Formula  Symmetry  Theory  Result
NaB<sub>2</sub>F<sub>7</sub>  C2  r2SCAN meta-GGA  K<sub>0</sub> 21 GPa
Ra<sub>6</sub>Sb<sub>2</sub>Se<sub>3</sub>  C2/m  HSE06 hybrid DFT  calculated smallest valence-to-conduction band separation at the same k-point 1.05 eV